Compound; Space group; System; Theory; Remark; Result
Zr2FePd; P4/mmm; -; v2-sregTM; -; "average DOS within approximately ±0.2 eV of the Fermi level 0.820 states/eV per atom; mean Fermi velocity ⟨vF⟩ 4.249 10⁵ m/s; spin polarization near the Fermi level 7.74 %; largest atomic spin magnetic moment 1.457 μ_B"
As2Ni7Te; I4/mmm, No. 139; -; BEEF-vdW; -; average DOS within approximately ±0.2 eV of the Fermi level 0.694 states/eV per atom
GaLaNi2; -; (10-10)-oriented slab, about 11 Å thick (on the ordered crystal's own axes), with Lu for the outermost La; HSE06 hybrid DFT; -; average DOS within approximately ±0.2 eV of the Fermi level 0.546 states/eV per atom
CoNi (11-20); P-6m2, No. 187; 3.7 Å film; DFT (PBEsol); -; "average DOS within approximately ±0.2 eV of the Fermi level 1.641 states/eV per atom; spin polarization near the Fermi level -82.20 %; largest atomic spin magnetic moment 1.974 μ_B"
MoReS4; Pmmn, No. 59; 2D sheet, 2 layers; r2SCAN+rVV10; -; average DOS within approximately ±0.2 eV of the Fermi level 0.477 states/eV per atom
Au2Nb (10-10); P6/mmm, No. 191; 16.0 Å film; WC; -; average DOS within approximately ±0.2 eV of the Fermi level 0.718 states/eV per atom
CaInMg (10-10); P-62m, No. 189; 13.8 Å film; HSE06 hybrid DFT; doubtful; average DOS within approximately ±0.2 eV of the Fermi level 0.457 states/eV per atom
Ca2MgCu4; I4/mcm; (101) surface, 15.0 Å film; mBEEF; -; average DOS within approximately ±0.2 eV of the Fermi level 0.439 states/eV per atom